LDA run on Ca₆PdBi₂(10-10) surface (space group P-62m, no. 189), 21.7 Å thick film finished: work function = 3.04 eV